When the reaction Ru(PhEt)(Et-chd·H)* + H2 → RuH(PhEt)(Et-chd·H)* + H* (with that H on an atom that held the fragment) on OH-terminated amorphous HfO2 (6.7 groups/nm²) bearing O-Ru(PhEt)(Et-chd·H)* formed from Ru(PhEt)(Et-chd) and O-H* (surface cell area 1.19 nm²) is calculated with ωB97M-V//r2SCAN+rVV10 (remark: not checked against measurements; a lower path may exist; one patch of a glass that a learned potential made; the precursor's own reaction is doubtful), the activation barrier relative to the adsorbed state is 1.58 eV and the transition-state energy relative to the separated reactants is 1.41 eV.